Calculated properties

At the r2SCAN meta-GGA level, BiSSc2 (space group #160) shows an unscreened Drude plasma frequency ħω_p of 3.43 eV, a smallest principal Drude plasma energy ħω_p of 2.39 eV, a first (lowest) plasmon energy of 17.17 eV, a solar absorptivity of the opaque material of 50 %, a daylight transmittance of a 10 nm film of 29 % and a spectral width of the hyperbolic regime of 0.09 eV.